Computed values

A15 Ta₃Ge was studied in DFT-PBEsol, where its energy of formation equals -0.20 eV/atom.

Hg₅In₂S₈ (I-4m2) was studied in DFT-HSE06, where its theoretical band gap equals 1.36 eV.

Within DFT-r2SCAN, ordered ZrSe₀.₅S₀.₅ (P4₂/mmc) (without spin polarization) is found to have a volume of 19.3 Å³/atom.

Within DFT-PBEsol, FeCo₂Sn₃ (Cmmm) is found to have a largest atomic moment of 1.78 μB, a magnetisation of 0.00 T, a size of the spin polarisation at Fermi level of 0.00 % and a lead of parallel spins over the best other order of -29 meV per magnetic atom.